CrRhPtPd (P4mm, tetragonal) was studied in hybrid DFT (HSE06), where its electronic DOS in a window of about ±0.4 eV centered on the Fermi energy equals 0.508 states/eV per atom and its largest atomic spin magnetic moment equals 3.014 Bohr magnetons. Within HISS, the Ta₃AsP₂ (11-20) surface (P-6m2, hexagonal) (8.3 Å film) (remark: doubtful: it includes the strain energy of another functional's geometry) is found to have a specific surface energy of 2.71 J/m². Within vdW-DF, a neutral vacancy on the Sn sublattice (next to 2 S and 4 Se) in Sn₂SSe₃ (Pmn2₁, orthorhombic) (24-atom cell) is found to have a theoretical largest gap near E_F of 0.259 eV and a theoretical highest occupied to lowest unoccupied eigenvalue gap of 0.259 eV. Within optB86b-vdW, Ag substituting for Mo in MoO3-II (P21/m) (1 in 8) is found to have a total spin moment m_s of the cell of 3 Bohr magnetons and a largest atomic spin magnetic moment of 1.418 Bohr magnetons.